DFT results

Q: What does VASP (PBEsol) give for gallium-doped germanium grown at 600 °C with a dopant concentration of 10^19.9 cm⁻³?
A: The log₁₀ of the free-hole density n$_h$ in cm⁻³ is 19.90 and the acceptor ionization energy E$_A$ is 0.00790 eV.